amorphous form of Ga₂O₃, Ga atom (bonded to 4 O; 2.99 Å from the defect) at an O vacancy with one H 2.3 Å away (charge -1; as H on metal; the missing O was bonded to 3 Ga; the metals nearest to the vacant site are Ga at 1.0 Å, Ga at 1.7 Å, Ga at 3.0 Å, Ga at 3.5 Å and Ga at 3.6 Å); LAK on r2SCAN geometries (remark: such values missed their lab check; a learned potential made the glass; metals trap two of the electrons; includes a lasting rearrangement of the glass); ⁷¹Ga quadrupolar coupling constant C_Q 11.6 MHz